pristine Mo(110), N atom (bonded to 2 H, and to 2 Mo of the surface) of intact adsorbed NH2, coverage 0.89 per nm² / RPBE ΔSCF on r2SCAN+rVV10 geometries (remark: not checked against measurements) / XPS chemical shift of N 1s vs. N bonded to 3 H in NH3(g) (adsorbate-free surface work function added) -3.03 eV
diamond-cubic Ge in #227, N_Ge-C_Ge associate, at the measured lattice, charge -3, atom: N with 1 C at 1.24 Å and 1 Ge at 1.87 Å, part of the defect / HSE06 ΔSCF on r2SCAN geometries (remark: such values missed their lab check; one k-point can split like atoms by about 0.3 eV) / N 1s BE shift referenced to the nitrogen-on-germanium defect with charge -1 0.15 eV
beta-Si3N4 in #176, Re_Si defect, charge -1, atom: N with 2 Si at 1.68 to 1.69 Å and 1 Re at 1.90 Å, 1.9 Å from the defect / HSE06 ΔSCF on r2SCAN geometries (remark: such values missed their lab check) / N 1s binding energy shift with respect to the corresponding site in the pristine bulk -0.97 eV / N 1s BE shift referenced to the mean over N sites in the pristine host -1.27 eV
HfZrO4 in #7, N_O-F_O associate, polar orthorhombic phase, Hf and Zr in alternate (001) planes, charge +2, on the O site with 2 Hf at 2.04 to 2.13 Å and 1 Zr at 2.17 Å and the O site with 2 Zr at 2.04 to 2.16 Å and 1 Hf at 2.13 Å, atom: N with 1 O at 1.55 Å, 2 Zr at 2.16 to 2.17 Å and 1 Hf at 2.30 Å, part of the defect / PBEsol ΔSCF on r2SCAN geometries (remark: such values missed their lab check) / N 1s BE shift referenced to the nitrogen-on-oxygen defect with charge -1 2.81 eV
bare monoclinic HfO2(-111), N atom (bonded to N) of intact adsorbed N2O, coverage 0.76 per nm² / HSE06 ΔSCF on r2SCAN+rVV10 geometries (remark: not checked against measurements; less sure, as electrons probably drifted into a level that the hole pulls down) / N 1s CLS vs. N-bonded N in gas-phase N2O -0.81 eV
SiO2/Si3N4, N atom (bonded to 2 Si at 1.62 Å with an angle of 128°; 3.5 Å from the defect's centre; 3.7 Å into the amorphous Si3N4 from the interface) at an N vacancy (charge -1; 5.8 Å into the amorphous Si3N4 from the interface) in a stack / HSE06 ΔSCF (remark: atoms' shifts narrowly missed their lab check; one small model of the interface) / N 1s BE shift (reference: mean peak position inside the amorphous Si3N4, defect absent) -2.80 eV
α-cristobalite SiO2(101) with 4.9 single silanols per nm², N atom (in C10H23MoN3; bonded to 2 C and Mo) of the adsorbed product of the step O-Mo(NtBu)2(NMe2)* + O → O-Mo(NtBu)2(NMeCH2)* + OH (earlier: Mo(NtBu)2(NMe2)2 binds at O-H and loses NMe2 as HNMe2), coverage 0.61 per nm² / r2SCAN ΔSCF on r2SCAN+rVV10 geometries (remark: not checked against measurements; the product may have lower forms) / core-level N 1s binding-energy shift (relative to N bonded to 2 C and Mo in gaseous Mo(NtBu)2(NMe2)2) 1.93 eV / initial-state part of the N 1s shift (relative to N bonded to 2 C and Mo in gaseous Mo(NtBu)2(NMe2)2) 2.82 eV / final-state (screening) part of the N 1s shift (relative to N bonded to 2 C and Mo in gaseous Mo(NtBu)2(NMe2)2) -0.89 eV
pristine α-Al2O3(0001), N atom (bonded to H and 2 C) of intact adsorbed pyrrole, coverage 0.73 per nm² / HSE06 ΔSCF on r2SCAN+rVV10 geometries (remark: not checked against measurements) / core-level N 1s binding-energy shift (relative to N bonded to H and 2 C in gaseous pyrrole) -0.26 eV
wurtzite GaN in P63mc, Sn on Ga's site next to a vacancy of Ga, charge -2, atom: N with 3 Ga at 1.84 to 1.85 Å, 2.1 Å from the defect / HSE06 ΔSCF on r2SCAN geometries (remark: such values missed their lab check) / N 1s core-electron binding energy shift (ΔCEBE) relative to the pristine lattice -2.31 eV
Si3N4/Al0.25Ga0.75N stack with interfaces on the polar Al0.25Ga0.75N faces, N atom (bonded to 1 H at 1.01 Å and 2 Si at 1.68 to 1.72 Å; 3.6 Å from the defect's centre; 3.2 Å into the amorphous Si3N4 from the interface at the metal face (0001) of Al0.25Ga0.75N) at an N vacancy (charge +1; 3.4 Å into the amorphous Si3N4 from the interface at the metal face (0001) of Al0.25Ga0.75N) in a stack / r2SCAN ΔSCF on HSE06 geometries (remark: atoms' shifts narrowly missed their lab check; one small model of the interface) / N 1s core-level shift relative to the same atom in the defect-free structure 0.29 eV
pristine Ru(0001), N atom (in C2H6N; bonded to 2 C, and to 2 Ru of the surface) of the adsorbed product of the step Ti(NMe2)4 → Ti(NMe2)3* + NMe2*, coverage 0.99 per nm² / r2SCAN ΔSCF on r2SCAN+rVV10 geometries (remark: not checked against measurements; the product may have lower forms) / N 1s BE shift vs. N bonded to 2 C and Ti in Ti(NMe2)4(g) (adsorbate-free surface WF added) 0.64 eV / initial-state part of the N 1s shift (relative to N bonded to 2 C and Ti in gaseous Ti(NMe2)4, after adding the adsorbate-free surface's work function) 3.11 eV / final-state (screening) part of the N 1s shift (relative to N bonded to 2 C and Ti in gaseous Ti(NMe2)4, after adding the adsorbate-free surface's work function) -2.47 eV
Si3N4 on Si(111), N atom (bonded to 3 Si at 1.72 to 1.79 Å; 0.0 Å from the defect's centre; 5.1 Å into the amorphous Si3N4 from the interface) at an N dangling bond (backed by three Si) (charge -1; 5.1 Å into the amorphous Si3N4 from the interface) in a stack / r2SCAN ΔSCF on HSE06 geometries (remark: atoms' shifts narrowly missed their lab check; one small model of the interface) / N 1s BE shift (reference: mean peak position inside the amorphous Si3N4, defect absent) -0.62 eV
4H-SiC, V_Si-N_C associate, 4H polytype, charge -3, on the Si site with 4 C at 1.88 to 1.89 Å and the C site with 4 Si at 1.88 to 1.90 Å, atom: N with 3 Si at 1.76 Å, part of the defect / PBEsol ΔSCF on r2SCAN geometries (remark: such values missed their lab check) / N 1s BE shift referenced to the nitrogen-on-carbon defect with charge +1 -2.99 eV
bare amorphous InGaZnO4, N atom (in H8NSi3; bonded to 3 Si, and to Zn of the surface) of reacted trisilylamine (split into H8NSi3 (on O and Zn) and H (on Ga)), coverage 0.86 per nm² / PBEsol ΔSCF on r2SCAN+rVV10 geometries (remark: not checked against measurements; one small patch, and a learned potential made the glass; other products may be lower) / N 1s binding energy shift relative to N bonded to 3 Si in gas-phase SiH3(NSi2H6) 0.63 eV
diamond (C), N_C-N_C associate, charge 0, atom: N with 3 C at 1.44 to 1.45 Å, part of the defect / PBEsol ΔSCF on r2SCAN geometries (remark: such values missed their lab check) / N 1s BE shift referenced to the nitrogen-on-carbon defect with charge +1 -4.17 eV
diamond cubic Si in Fd-3m, Bi on Si's site next to interstitial N, charge 0, atom: N with 3 Si at 1.72 to 1.77 Å, part of the defect / HSE06 ΔSCF on r2SCAN geometries (remark: such values missed their lab check; one k-point can split like atoms by about 0.3 eV) / N 1s BE shift referenced to the nitrogen-on-silicon defect with charge -1 -0.50 eV
wurtzite AlN in #186, Sn_Al defect, charge +1, atom: N with 3 Al at 1.90 to 1.91 Å and 1 Sn at 2.03 Å, 2.0 Å from the defect / HSE06 ΔSCF on r2SCAN geometries (remark: such values missed their lab check) / N 1s core-electron binding energy shift (ΔCEBE) relative to the pristine lattice 1.01 eV
CoSi2(111) (bare, Si-Co-Si termination), N atom (in N2; bonded to N) of reacted N2O (split into N2 (on Co) and O (on Si)), coverage 0.91 per nm² / PBEsol ΔSCF on r2SCAN+rVV10 geometries (remark: not checked against measurements; other products may be lower) / N 1s binding energy shift relative to N bonded to N in gas-phase N2O, after adding the work function of the adsorbate-free surface -4.68 eV
clean RuAl(110) surface, N atom (bonded to 2 C and Ta, and to Ru of the surface; one of 2 alike) of intact adsorbed Ta(NMe2)5, coverage 1.00 per nm² / RPBE ΔSCF on r2SCAN+rVV10 geometries (remark: not checked against measurements; at best metastable, as a reacted form is lower) / core-level N 1s binding-energy shift (relative to N bonded to 2 C and Ta in gaseous Ta(NMe2)5, 1.44, 1.45 and 2.03 Å from its heavy neighbours, after adding the adsorbate-free surface's work function) 0.43 eV
rutile GeO2 in P42/mnm, N on O's site next to N on O's site, charge +2, atom: N with 1 N at 1.24 Å and 1 Ge at 1.82 Å, part of the defect / r2SCAN ΔSCF (remark: such values missed their lab check; less sure, as charge may have moved towards the hole) / N 1s BE shift referenced to the nitrogen-on-oxygen defect with charge -1 4.86 eV / core-hole screening contribution to the N 1s binding-energy shift with respect to substitutional N_O with charge -1 -0.38 eV
Al0.25Ga0.75N coherently grown on (0001)-oriented GaN, N atom (bonded to 1 Al at 1.89 Å and 3 Ga at 1.95 Å; 5.1 Å from the defect's centre; 4.2 Å into the Al0.25Ga0.75N from the interface at the N face (000-1) of GaN) at an N vacancy (charge 0; spin moment 1 μB; 0.9 Å into the GaN from the interface at the N face (000-1) of GaN) in a stack / HSE06 ΔSCF (remark: atoms' shifts narrowly missed their lab check; one small model of the interface; the alloy is an ordered stand-in; the mean of any spin-split line; includes this model's interface dipole) / N 1s core-level shift (CLS) from the mean binding energy inside the GaN in the absence of the defect -0.09 eV
TiN(111), with a full layer of O in the places of the next N, and H on one O in three, N atom (in C4H12N, which has no bond to the surface; bonded to 3 H and C; donating 2 H bonds to O) of reacted BuNH2 (turned into C4H12N (with H from the slab, with no bond to the surface)), coverage 1.08 per nm² / r2SCAN ΔSCF on r2SCAN+rVV10 geometries (remark: not checked against measurements; an idealized termination; other products may be lower; the hole is probably overscreened in this small cell; a charge-transfer final state, so the main line may lie higher) / core-level N 1s binding-energy shift (relative to N bonded to 2 H and C in gaseous BuNH2, after adding the adsorbate-free surface's work function) 1.10 eV / final-state (screening) part of the N 1s shift (relative to N bonded to 2 H and C in gaseous BuNH2, after adding the adsorbate-free surface's work function) -2.11 eV